DFT-r2SCAN gives Fe4O5 (Cmcm) a largest atomic moment of 3.65 μB, a magnetisation of 0.01 T, a size of the spin polarisation at Fermi level of 0.0 % and a lead of parallel spins over the best other order of -81 meV per magnetic atom.

r2SCAN+D4 gives Si3H7O2(OH) (P1) a magnetic moment of 0.0 μB per atom.

r2SCAN+U gives YFe(BO3)2 (P-31c) a formation energy of -2.8 eV per atom.

DFT-HSE06 gives K2AgCuO4 (Pmmm) a calculated band gap of 2.4 eV.

DFT-r2SCAN gives MgMn2Ti3O8 (R-3m) a density of 4.35 g/cm³, an energy above competing phases of 24 meV/atom and a cohesive energy of 6.07 eV/atom.

r2SCAN+rVV10 gives Eu2PO3N (C2/m) a largest atomic moment of 6.73 μB, a magnetisation of 1.76 T and a lead of parallel spins over the best other order of 9 meV per magnetic atom.

DFT-HSE06 predicts that Na2GeO3 (Cmc21) has a calculated band gap of 4.9 eV.

DFT-r2SCAN predicts that HfZr2B6 (P6/mmm) has a density of 7.74 g/cm³, an energy above competing phases of 1 meV/atom, a cohesive energy of 7.16 eV/atom and a states at Fermi level of 0.08 per eV per atom.

r2SCAN+rVV10 gives Tl3SbSe3 (P2_13) a magnetic moment of 0.0 μB per atom.

DFT-r2SCAN gives CuPdS2 (Pmna) a density of 5.30 g/cm³, an energy above competing phases of 31 meV/atom, a cohesive energy of 3.82 eV/atom and a states at Fermi level of 0.29 per eV per atom.

PBEsol+DMFT at 600 K gives Cr2Si2O7 (C2/m) (double counting: following, kelvin: 600) a magnetic ions' share of the states at the poorer edge of the gap by DMFT, taken as 0 if there is no gap or a wide band sets it of 80 % and a mean lasting moment of the Cr atoms by DMFT of 3.0 μB.

DFT-r2SCAN gives LaRh (Fm-3m) a density of 8.13 g/cm³, an energy above competing phases of 166 meV/atom, a cohesive energy of 5.33 eV/atom and a states at Fermi level of 0.17 per eV per atom.

DFT-r2SCAN predicts that ScNbB4 (P6/mmm) has a formation energy of -0.9 eV per atom.

DFT-r2SCAN predicts that BaSr2Ag3P3 (P6_3/mcm) has a volume of 24 Å³ per atom.

r2SCAN+U gives Co2Sc3F15 (Pm) an energy above competing phases of 25 meV/atom.

r2SCAN+rVV10 gives trifluorosilane (Cmc2_1) a volume of 13 Å³ per atom.

r2SCAN+U gives MnZrF6 (R-3) a density of 3.28 g/cm³ and an energy above competing phases of 16 meV/atom. When it is measured, the density is 3.18 g/cm³ (hexagonal, LiSbF6 type, X-ray density).

DFT-r2SCAN gives CuCoO(AsO4) (C2/c) a largest atomic moment of 0.64 μB, a magnetisation of 0.00 T and a lead of parallel spins over the best other order of -9 meV per magnetic atom.

DFT-HSE06 predicts that Ba2Ta4Se5S3 (Cm) has a calculated least direct gap of 1.05 eV.

DFT-HSE06 gives RbCON4H (P-1) a calculated least direct gap of 5.23 eV.

DFT-PBE gives CsRbMoO4 (P6_3mc) a formation energy of -2.1 eV per atom.

DFT-r2SCAN predicts that LuOsIrB2 (Fdd2) has a calculated band gap of 0.0 eV.

r2SCAN+U gives Fe2Mo3O8 (P6_3mc) a largest altermagnetic splitting of 0.04 eV, a mean altermagnetic splitting of 0.004 eV and a lead of the best altermagnetic order over the best other of 0.3 meV per magnetic atom.

DFT-PBEsol gives NiCuAl3 (P3m1) a magnetic moment of 0.0 μB per atom.